With r²SCAN, we obtain for gallium(III) arsenide (GaAs) (No. 216) (stretched along [210], otherwise unconstrained) a length of the most stretched Ga–As bond at 27.5% tensile strain of 2.759 Å and a length of the most stretched Ga–As bond at 30% tensile strain of 2.781 Å.